Simulation summary

We ran DFT-LDA on a sheet of TiP2O6F2 [P-3m1] (1 layer) and found that its E_vac − E_CBM is 5.57 eV.

When InGa2As2Sb(100) surface [No. 44] (4.2 Å thick) is calculated with DFT (PBEsol), the E_vac − E_CBM is 3.80 eV.